Calculated properties

Compound & System & Functional & Remark & ¹¹⁵In C_Q [MHz] \\
\hline
InGaZnO$_4$ (amorphous, low density, 5.53 g/cm³) & In atom (bonded to 5 O at 2.06 to 2.22 Å), pristine, quenched model 4 & LAK on r2SCAN geometries & such values missed their lab check, which had only other elements; a learned potential made the glass & -239 \\